Computed values

formula, system, functional, remark, "O K-edge XANES peak height (absolute cross section, peak 1 of 2) [Mb]", absolute height of the 2nd of 2 peaks in the oxygen K-edge absorption spectrum [Mb]
amorphous InGaZnO4 of low density (4.75 g/cm³), "O atom (neighbours Ga at 1.77 Å (which has 4 O), Zn at 2.03 Å (4 O), In at 2.14 Å (5 O)), defect-free, quenched sample 3, 1 eV broadening, energy scale calibrated to ZnO's measured peak", LAK with a full core hole on r²SCAN geometries, not checked against measurements; a learned potential made the glass, 1.07, 0.44